Computed values

At the r2SCAN meta-GGA level, WMoRhAg in Pmmm shows a near-Fermi-level density of states (DOS, window half-width ≈ 0.2 eV) of 0.884 states/eV per atom, a Fermi velocity averaged over the Fermi surface of 3.604 10⁵ m/s, a direction-averaged Drude plasma frequency of 5.536 eV and a directionally averaged resistivity–mean free path product of 7.945 10⁻¹⁶ Ω m².
According to HSE06 hybrid DFT, TaNb3AsBi3 in Pmm2, no. 25 (-2.4% strain applied along the [010] axis) has a near-Fermi-level density of states (DOS, window half-width ≈ 0.2 eV) of 0.199 states/eV per atom, a strain energy E_s of 4.319 meV per atom and a stress along the uniaxial loading direction (positive for tension) of -2.686 GPa.